{"compound": "Mo-on-Al substitution near the interface between an amorphous Al₂O₃ overlayer and a MoS₂ monolayer", "system": "4-coordinated site (all O) in amorphous Al₂O₃, 5.0 Å away from interface 1", "method": "HISS", "remark": "one site in one model; includes a wider rearrangement of the stack; not converged with the cell's size; the same calculation in HSE06 missed its lab check", "ε(+2/+1) − E_VBM (monolayer MoS₂) [eV]": 1.10}
{"compound": "S-on-O substitution near the interface between an amorphous HfO₂ overlayer and a MoS₂ monolayer", "system": "4-coordinated site (all Hf) in amorphous HfO₂, 1.4 Å away from interface 2", "method": "TASK", "remark": "one site in one model; includes a wider rearrangement of the stack; not converged with the cell's size; the same calculation in HSE06 missed its lab check", "ε(+2/0) − E_VBM (monolayer MoS₂) [eV]": 1.33}
{"compound": "O vacancy near the interface between amorphous SiO₂ and monolayer MoS₂, SiO₂ on top", "system": "2-coordinated site (all Si) in amorphous SiO₂, 7.3 Å away from interface 2", "method": "TASK", "remark": "one site in one model; one charge is only metastable; the same calculation in HSE06 missed its lab check", "ε(+1/0) − E_VBM (monolayer MoS₂) [eV]": -1.12}
{"compound": "N vacancy with added F near the interface of h-BN on monolayer MoS₂", "system": "1.8 Å into the h-BN from interface 1", "method": "HISS", "remark": "one site in one model; includes a wider rearrangement of the stack; its depth differs with its charge; the same calculation in HSE06 missed its lab check", "ε(+2/0) − E_VBM (monolayer MoS₂) [eV]": 1.48}